First-principles data

Formula & Symmetry & Case & Theory & Remark & Result \\
\hline
Ru3Co2Ni2 & Cm & (010) surface, 6.4 Å film & HISS & doubtful: it includes the strain energy of another functional's geometry & surface energy per unit area 2.1 J m-2 \\
LaBaNO & #26 & neutral fluorine interstitial, 32-atom cell, from the pure elements & vdW-DF-C09 & doubtful: it includes the strain energy of another functional's geometry & formation energy E_f -4.9 eV \\
Pd3K2Se4 & #70 & neutral palladium-on-selenium antisite defect, 36-atom cell, from the pure elements & GGA-PBEsol & - & formation energy E_f 2.2 eV \\
chalcopyrite ZnSiP2 & - & substitutional platinum on the zinc site, 1 in 8 & HSE & - & calculated HOMO-LUMO energy gap ΔEHL 0.000 eV \\
Nb3N2 & #167 & (10-11) surface plane, 4.3 Å film & r²SCAN & - & density of electronic states g(E) within roughly 0.2 eV on either side of the Fermi level 0.344 states/eV per atom \\
Hf2Zr2S5Se3 & P3m1 & neutral Li interstitial, 36-atom cell & r2SCAN+D3(BJ) & doubtful & total magnetic moment per cell 0.199 μB; highest spin magnetic moment among all atomic sites 0.026 μB \\
CuAg8 & #148 & (0001) surface plane, 20.8 Å film & MEAM (force field) & - & surface energy per unit area 0.8 J m-2 \\
AgRuZrSc & #99 & (110) surface plane, 6.7 Å film & r2SCAN+D3(BJ) & - & surface energy per unit area 1.8 J m-2 \\
Fe10CoNi & P-1 & - & TM & - & magnetization M 2.4 Bohr magnetons per atom \\
La3ZnIn2 & P-3m1 & (10-10) surface, 9.4 Å film & r²SCAN & - & work function φ 3.1 eV \\
ZrHf5C3N3 & #38 & - & SCAN & doubtful: it includes the strain energy of another functional's geometry & ΔHf -1.6 eV per atom \\
SnZnCu2SSe3 & #1 & substitutional lead on the tin site, 1 in 4 & HSE12 & - & calculated HOMO-LUMO energy gap ΔEHL 0.689 eV \\
GaSrSi & #187 & (11-20) surface plane, 22.9 Å film & HSE12s & - & work function φ 3.8 eV \\
SnGe2STe2 & #6 & substitutional arsenic on the sulfur site (next to 4 Ge and 2 Sn), 1 in 4 & HSE & - & calculated HOMO-LUMO energy gap ΔEHL 0.000 eV \\
Pb5S4Se & #87 & - & SCAN+rVV10 & - & calculated smallest direct gap 0.610 eV \\
Co2Fe & #123 & neutral cobalt-on-iron antisite defect, 24-atom cell & SOGGA & - & density of electronic states g(E) within roughly 0.4 eV on either side of the Fermi level 1.142 states/eV per atom; spin polarization around the Fermi energy -72.77 %; total magnetic moment per cell 48.75 μB; highest spin magnetic moment among all atomic sites 2.726 μB \\